Calculated properties

crystal; symmetry; system; theory; E_vac − E_CBM [eV]
KAg2VO4; I-42m; (100) surface, 14.5 Å film; HISS; 3.30